Computed values

- amorphous InGaZnO4, O atom (bonded to 3 In; 3.21 Å from the defect) at interstitial H (charge -1; as H on metal; nearest metals Zn at 1.6 Å, Ga at 1.8 Å, Ga at 2.7 Å, In at 3.1 Å and Ga at 3.3 Å): DFT (r2SCAN) (remark: such values missed their lab check; a learned potential made the glass; usually not the lowest form at this charge) quadrupole coupling C_Q of ¹⁷O 5.63 MHz, field-gradient asymmetry η 0.49